DFT results

When orthorhombic ZrTaTi₂Si₄ (No. 25) (P = 3 GPa) is calculated with revTPSS, the electronic density of states near the Fermi level (within about 0.2 eV) is 0.530 states/eV per atom.
When monoclinic In₂AlNAs₂ (No. 8) is calculated with GGA-PBE, the electronic density of states near the Fermi level (within about 0.2 eV) is 0.029 states/eV per atom.
We ran r²SCAN on hexagonal La₂Tl (No. 194) and found that its electronic density of states near the Fermi level (within about 0.2 eV) is 1.424 states/eV per atom.
We ran SCAN on monoclinic RuBi₂FeO₆ (No. 12) (remark: doubtful) and found that its electronic density of states near the Fermi level (within about 0.2 eV) is 0.393 states/eV per atom, its near-E_F spin polarization is -20.07 % and its largest local magnetic moment (spin contribution) is 3.909 μ_B.
We ran GGA-PBE on a 2D form of Fe₂AsCl (uniaxial strain ε_xx = +0.8%, x ∥ shortest lattice vector) and found that its electronic density of states near the Fermi level (within about 0.2 eV) is 0.456 states/eV per atom, its near-E_F spin polarization is 34.59 % and its largest local magnetic moment (spin contribution) is 2.314 μ_B.
We ran GGA-PBE on rhombohedral LiCuBi₂S₆ (No. 146) ((0001) biaxial strain, ε = -1.2%) and found that its electronic density of states near the Fermi level (within about 0.2 eV) is 0.830 states/eV per atom, its energy difference ΔE with respect to the unstrained lattice is 1.147 meV/atom and its average in-plane stress (σ_xx + σ_yy)/2 (tensile > 0) is -0.711 GPa.
When cubic LiAg₇ (No. 225) (under +4.5% shear between [001] and [110]) is calculated with GGA-PBEsol (remark: doubtful: the k-mesh, or the interpolation on it, may be too coarse), the electronic density of states near the Fermi level (within about 0.2 eV) is 0.281 states/eV per atom.
We ran GGA-PBEsol on Ir4SiGe3 (Pm) (on the lattice of Ni4SiGe3) and found that its electronic density of states near the Fermi level (within about 0.2 eV) is 0.496 states/eV per atom.
We ran r2SCAN+rVV10 on orthorhombic MoTa₂NbC₄ (No. 25) (P = 5 GPa) and found that its electronic density of states near the Fermi level (within about 0.2 eV) is 0.582 states/eV per atom.
We ran LDA on BiTaS2Se2 (P3m1) (at 4.5 GPa) and found that its electronic density of states near the Fermi level (within about 0.2 eV) is 0.643 states/eV per atom.
When orthorhombic HfSi₂C₂Sn (No. 44) (using the GeSi₂C₂Sn cell parameters) is calculated with r²SCAN, the electronic density of states near the Fermi level (within about 0.2 eV) is 0.206 states/eV per atom.
When monoclinic NiP₂SiSe₆ (No. 5) is calculated with rev-vdW-DF2, the electronic density of states near the Fermi level (within about 0.2 eV) is 0.508 states/eV per atom, the near-E_F spin polarization is -39.73 % and the largest local magnetic moment (spin contribution) is 0.842 μ_B.
When tetragonal BaZrAu₄Al₄ (No. 99) (P = 6 GPa) is calculated with GGA-PBE, the electronic density of states near the Fermi level (within about 0.2 eV) is 0.502 states/eV per atom.
When TiWRu2 (P4/mmm) (-4.5% biaxial strain in the (001) plane) is calculated with GGA-PBEsol, the electronic density of states near the Fermi level (within about 0.2 eV) is 0.678 states/eV per atom and the mean Fermi speed is 5.181 10⁵ m/s.
We ran r2SCAN+SOC on cubic AgCu₂In (No. 216) (P = 4 GPa) and found that its electronic density of states near the Fermi level (within about 0.2 eV) is 0.251 states/eV per atom and its mean Fermi speed is 13.48 10⁵ m/s.
We ran WC on orthorhombic ordered NiGe₀.₅Si₀.₅ (No. 26) and found that its electronic density of states near the Fermi level (within about 0.2 eV) is 0.302 states/eV per atom.
We ran r²SCAN on tetragonal TlLiOS (No. 129) (using the LaLiOS cell parameters) (remark: doubtful) and found that its electronic density of states near the Fermi level (within about 0.2 eV) is 0.060 states/eV per atom.
We ran GGA-PBEsol on hexagonal NbP (No. 187) and found that its electronic density of states near the Fermi level (within about 0.2 eV) is 0.254 states/eV per atom and its mean Fermi speed is 3.132 10⁵ m/s.
We ran WC on orthorhombic RuRhAl (No. 47) and found that its electronic density of states near the Fermi level (within about 0.2 eV) is 1.273 states/eV per atom, its mean Fermi speed is 3.004 10⁵ m/s, its near-E_F spin polarization is -2.73 % and its largest local magnetic moment (spin contribution) is 0.346 μ_B.
When orthorhombic La₃Sc (No. 44) (uniaxially strained by -2.4% along [010]) is calculated with LDA (remark: doubtful: the average over energy may be far from the value at the Fermi level itself, and can even change the other way), the electronic density of states near the Fermi level (within about 0.2 eV) is 1.856 states/eV per atom.
When tetragonal ordered In₀.₅Ga₀.₅Bi (No. 123) ((001) biaxial strain, ε = +3%) is calculated with WC, the electronic density of states near the Fermi level (within about 0.2 eV) is 0.552 states/eV per atom and the mean Fermi speed is 9.074 10⁵ m/s.
We ran GGA-PBEsol on trigonal PtTe₂ (No. 164) and found that its electronic density of states near the Fermi level (within about 0.2 eV) is 0.430 states/eV per atom.
We ran RPBE on CsCl-type LiHg and found that its electronic density of states near the Fermi level (within about 0.2 eV) is 0.298 states/eV per atom and its mean Fermi speed is 11.83 10⁵ m/s.
When monoclinic TiTa₂Nb₂N₅ (No. 12) ((010) biaxial strain, ε = +2%) is calculated with r2SCAN+SOC, the electronic density of states near the Fermi level (within about 0.2 eV) is 0.342 states/eV per atom.
When cubic Y₆ZnGaC₂ (No. 225) is calculated with GGA-PBEsol, the electronic density of states near the Fermi level (within about 0.2 eV) is 1.175 states/eV per atom, the Poisson's ratio from the Hill-averaged bulk and shear moduli is 0.237, the longitudinal acoustic velocity (polycrystalline average) is 5.318 km s⁻¹, the aggregate shear-wave velocity V_S is 3.122 km s⁻¹ and the elastic Debye temperature θ_D is 365.9 K.
When orthorhombic Ca₂CdSb (No. 38) is calculated with LAK, the electronic density of states near the Fermi level (within about 0.2 eV) is 0.220 states/eV per atom and the mean Fermi speed is 5.638 10⁵ m/s.
We ran GGA-PBEsol on cubic MoCoSi (No. 216) and found that its electronic density of states near the Fermi level (within about 0.2 eV) is 1.410 states/eV per atom, its mean Fermi speed is 1.846 10⁵ m/s, its near-E_F spin polarization is 28.85 %, its shear modulus (VRH average) is 89.44 GPa, its Hill Young's modulus E_H is 236.7 GPa and its elastic stiffness constant C11 is 341.9 GPa.
When tetragonal Mo₂Al₃ (No. 139) is calculated with GGA-PBE, the electronic density of states near the Fermi level (within about 0.2 eV) is 0.534 states/eV per atom, the shear modulus (VRH average) is 60.49 GPa, the Hill Young's modulus E_H is 159.3 GPa, the elastic stiffness constant C11 is 172.1 GPa, the elastic stiffness constant C12 is 141.5 GPa and the elastic stiffness constant C13 is 106.8 GPa.
We ran vdW-DF on trigonal Ag₂Sn₃ (No. 164) (uniaxially strained by -3% along [112̄0]) and found that its electronic density of states near the Fermi level (within about 0.2 eV) is 0.439 states/eV per atom.
We ran optB88-vdW on monoclinic Hf₄CN₃ (No. 12) ((001) biaxial strain, ε = -1.5%) and found that its electronic density of states near the Fermi level (within about 0.2 eV) is 0.256 states/eV per atom.
We ran optB88-vdW on cubic Zn₃As₂ (No. 224) (remark: doubtful) and found that its electronic density of states near the Fermi level (within about 0.2 eV) is 0.173 states/eV per atom.
We ran LDA on monoclinic Se (No. 12) (P = 1 GPa) (remark: doubtful) and found that its electronic density of states near the Fermi level (within about 0.2 eV) is 0.151 states/eV per atom.